{"compound": "LaPd6Au", "space_group": "P4/mmm", "method": "r2SCAN", "density of states at the Fermi level with spin-orbit coupling [per eV per atom]": 0.57}